First-principles data

Task: estimate the r2SCAN meta-GGA result for Sc₅Ta₂C₄N₃ in R3̄m, No. 166.
Answer: ΔEf -1.39 eV per atom

Task: estimate the r2SCAN meta-GGA result for Li₄CuZnSi₂ in P4̄m2, No. 115.
Answer: ΔEf -0.30 eV per atom

Q: What does DFT (PBEsol) give for Sr₆NiIn₂ in P6̄2m, No. 189?
A: The ΔEf is -0.17 eV per atom.

Q: What does r2SCAN+U give for TlCuO in Cmcm, No. 63?
A: The ΔEf is -0.58 eV per atom.

Task: estimate the r2SCAN+D4 result for Nb₂S₃I₄ in C2, No. 5.
Answer: ΔEf -0.66 eV per atom

Task: estimate the r2SCAN+rVV10 result for Hg₃ZnAu₈O₁₆ in P4̄m2, No. 115.
Answer: ΔEf -0.25 eV per atom

Task: estimate the r2SCAN meta-GGA result for iridium diphosphide in Fdd2, No. 43.
Answer: ΔEf -0.82 eV per atom

Task: estimate the r2SCAN meta-GGA result for BaNi₂P₈ in I4/mmm, No. 139.
Answer: ΔEf -0.35 eV per atom

Q: What does r2SCAN meta-GGA give for Mg₃In₂B₂ in R3̄m, No. 166?
A: The ΔEf is -0.11 eV per atom.

Task: estimate the r2SCAN meta-GGA result for Bi4Ti3O12 in R-3.
Answer: ΔEf -2.22 eV per atom

Q: What does r2SCANh give for Nb8SiO22 in C2?
A: The ΔEf is -2.91 eV per atom.

Q: What does r2SCAN meta-GGA give for Ba₃Bi₄O₁₂ in P4/mmm, No. 123?
A: The ΔEf is -1.75 eV per atom.

Task: estimate the r2SCAN meta-GGA result for Li₂CuSn in F4̄3m, No. 216.
Answer: ΔEf -0.33 eV per atom

Q: What does DFT (PBEsol) give for Hf₅Tc₃O in P4/mmm, No. 123?
A: The ΔEf is -0.89 eV per atom.

Task: estimate the r2SCAN+U result for KTl3Cu4O4 in C2.
Answer: ΔEf -0.76 eV per atom

Task: estimate the DFT-LDA result for MgPtBi in F-43m.
Answer: ΔEf -0.56 eV per atom

Task: estimate the r2SCAN+rVV10 result for LiSrGaAl₂N₄ in P4₂/m, No. 84.
Answer: ΔEf -1.18 eV per atom

Q: What does r2SCAN+rVV10 give for SrHfAs2 in R-3m?
A: The ΔEf is -1.34 eV per atom.

Task: estimate the r2SCAN meta-GGA result for Y₂GeSe in R3̄m, No. 166.
Answer: ΔEf -1.63 eV per atom

Q: What does r2SCAN meta-GGA give for CsVWO6 in Cc?
A: The ΔEf is -2.48 eV per atom.

Q: What does r2SCAN meta-GGA give for LiTiO₂ in I4₁/amd, No. 141?
A: The ΔEf is -2.86 eV per atom.

Task: estimate the r2SCAN meta-GGA result for Ti₄VCN₄ in R3m, No. 160.
Answer: ΔEf -1.64 eV per atom

Q: What does r2SCAN meta-GGA give for V₄Mn₃Al in R3m, No. 160?
A: The ΔEf is -0.24 eV per atom.

Task: estimate the r2SCAN+rVV10 result for Nb2AsSe in P-6m2.
Answer: ΔEf -0.81 eV per atom